Crystal, Case, Functional, Remark, Result
InGaZnO4 (amorphous), "Ga atom (bonded to 4 O; 2.38 Å from the defect) at interstitial H (charge -1; as a hydroxyl; nearest metals Zn at 2.2 Å, Ga at 2.4 Å, Ga at 2.6 Å, In at 2.7 Å and Ga at 3.1 Å)", DFT (r2SCAN), "such values missed their lab check; a learned potential made the glass; the structure isn't a minimum in HSE06; metals trap two of the electrons, and in HSE06 such forms are almost never as stable as charge +1; includes a lasting rearrangement of the glass; the sign means little, as η is near 1", nuclear quadrupole coupling constant C_Q of ⁷¹Ga -10.3 MHz; electric field gradient asymmetry parameter 0.91
amorphous Ga2O3, "Ga atom (bonded to 5 O; 2.57 Å from the defect) at interstitial H (charge +1; as a hydroxyl; nearest metals Ga at 2.2 Å, Ga at 2.3 Å, Ga at 2.6 Å, Ga at 2.9 Å and Ga at 2.9 Å)", HSE06 on r2SCAN geometries, such values missed their lab check; a learned potential made the glass; includes a lasting rearrangement of the glass, nuclear quadrupole coupling constant C_Q of ⁷¹Ga 14.8 MHz
amorphous In-Ga-Zn oxide (In:Ga:Zn = 2:1:1), "Ga atom (bonded to 4 O at 1.83 to 1.88 Å), defect-free, quenched sample 2", LAK on r2SCAN geometries, such values missed their lab check; a learned potential made the glass, nuclear quadrupole coupling constant C_Q of ⁷¹Ga 11.1 MHz